- Al5InAs6 (P31m): r²SCAN effective mass of electrons 0.47 m_e
- BiAsSe3 (R3m), sheet, 2 layers: r2SCAN+rVV10 ⟨d_NN⟩ 2.760 Å, thickness between the outermost atoms 16.34 Å, avg. interlayer spacing 9.594 Å